{"compound": "gaseous MoSCl3", "system": "name: trichlorosulfidomolybdenum", "method": "ωB97X-D3(BJ)", "largest Cl-Mo-S angle [degrees]": 117}
{"compound": "gaseous MoCl5(SMe2)", "system": "name: pentachloro(dimethyl sulfide)molybdenum", "method": "ωB97X-D3(BJ)", "largest Cl-Mo-S angle [degrees]": 178}